Computed values

PBEsol+DMFT gives 1T-TiTe2 (space group P-3m1) (-0.5% uniaxial strain along [11-20]) a largest long-lived d-shell local moment in the paramagnetic state of 0.123 Bohr magnetons, a max. d-shell μ_inst of 1.547 Bohr magnetons and a mass enhancement factor of 1.149. PBEsol+DMFT predicts that MoW2Al6 (space group C222) (at 6 GPa) has a largest long-lived d-shell local moment in the paramagnetic state of 0.194 Bohr magnetons, a max. d-shell μ_inst of 1.762 Bohr magnetons and a mass enhancement factor of 1.042. PBEsol+DMFT predicts that the Ni-Cu compound Ni₃Cu₄ (space group No. 160) has a largest long-lived d-shell local moment in the paramagnetic state of 0.296 Bohr magnetons, a max. d-shell μ_inst of 1.024 Bohr magnetons and a mass enhancement factor of 1.991. PBEsol+DMFT gives In₃Ag₂Co₂Sb₃ (indium silver cobalt antimonide) (space group No. 156) (-2.4% [11̄00] uniaxial strain) a largest long-lived d-shell local moment in the paramagnetic state of 0.184 Bohr magnetons, a max. d-shell μ_inst of 1.364 Bohr magnetons and a mass enhancement factor of 1.232. PBEsol+DMFT gives Cs₄CrSe₄ (cesium chromium selenide) (space group No. 121) (constrained to the Cs₄CrTe₄ lattice) a largest long-lived d-shell local moment in the paramagnetic state of 2.236 Bohr magnetons and a max. d-shell μ_inst of 2.667 Bohr magnetons. PBEsol+DMFT predicts that L12 FePd₃ (space group No. 221) (P = 7.5 GPa) has a largest long-lived d-shell local moment in the paramagnetic state of 2.968 Bohr magnetons and a max. d-shell μ_inst of 3.081 Bohr magnetons. PBEsol+DMFT predicts that Y2MnS4 (space group Fd-3m) (+3% uniaxial strain along [001], other dimensions held) has a largest long-lived d-shell local moment in the paramagnetic state of 4.772 Bohr magnetons and a max. d-shell μ_inst of 4.796 Bohr magnetons. PBEsol+DMFT predicts that CaPd₄O₈ (calcium palladium oxide) (space group No. 166) (-1.5% biaxial strain parallel to (0001)) has a largest long-lived d-shell local moment in the paramagnetic state of 1.584 Bohr magnetons and a max. d-shell μ_inst of 1.689 Bohr magnetons. PBEsol+DMFT gives CoRuP2 (space group P21/m) (-0.5% uniaxial strain along [010]) a largest long-lived d-shell local moment in the paramagnetic state of 0.070 Bohr magnetons, a max. d-shell μ_inst of 1.426 Bohr magnetons and a mass enhancement factor of 1.180. PBEsol+DMFT predicts that Heusler FeCo2Ge (space group Fm-3m) (-1% biaxial strain in the (001) plane) has a largest long-lived d-shell local moment in the paramagnetic state of 2.521 Bohr magnetons and a max. d-shell μ_inst of 2.722 Bohr magnetons. PBEsol+DMFT predicts that Zn₇CuO₈ (zinc copper oxide) (space group No. 123) (+1% biaxial strain parallel to (110)) has a largest long-lived d-shell local moment in the paramagnetic state of 0.926 Bohr magnetons and a max. d-shell μ_inst of 0.964 Bohr magnetons. PBEsol+DMFT gives the Mn-Pt-Ni compound Mn₄Pt₄Ni (space group No. 139) (remark: not the ground state) a largest long-lived d-shell local moment in the paramagnetic state of 3.689 Bohr magnetons and a max. d-shell μ_inst of 3.831 Bohr magnetons.